{"formula": "UFe₂P₂", "sg": "P4/nmm", "case": "+1.5% biaxial strain in the (001) plane", "xc": "LDA (VWN)", "magnetic moment [μB per atom]": 0.00}
{"formula": "BaPb₂Te₃", "sg": "P3̄m1", "case": "+0.5% biaxial strain in the (0001) plane", "xc": "AM05", "electron effective mass [electron masses]": 0.18}